Experimentally, HfO2 (phase not stated) has an electron affinity of 2.7 eV. When the (001) facet of monoclinic HfO₂ (7.9 Å film) is calculated with RPBE, the CBM depth below vacuum is 2.51 eV.
We ran WC on the (112̄0) facet of GeSi₅ (No. 156) (7.8 Å film, hydrogen-capped) and found that its CBM depth below vacuum is 3.49 eV.
When the (101̄0) facet of 2H-SiC (No. 186) (5.4 Å film, hydrogen-capped) is calculated with rSCAN, the CBM depth below vacuum is 1.43 eV.
When a sheet of SnGeSeTe (Pmc21) (1 layer) is calculated with rev-vdW-DF2 (remark: doubtful), the CBM depth below vacuum is 3.53 eV.